Q: What does ωB97M-V/SMD//B3LYP-D4 give for the second transition state in the aqueous cleavage of the Ti-N bond of Ti(OOH)(OH)2-NHTi(OH)3 (a cluster model of titanium nitride in peroxide) by H3PO4 (3 further explicit waters, etchant at 1 mol/L, a path on which the metal first binds the new group; at this point: Ti-N breaks and H transfer)?
A: The Wiberg bond index of the Ti–N bond to the leaving group is 0.17, the IAO-derived charge of the titanium center is 1.49 e and the IAO partial charge of the leaving nitrogen atom is -0.90 e.